Computed values

At the DFT-r2SCAN level, B-niobia(11-1) surface (C2/c) shows a surface energy of 0.9 J/m2. According to r2SCAN+rVV10, the (112) surface of Sr2SbH (P4/mmm) has a surface energy of 0.7 J/m2.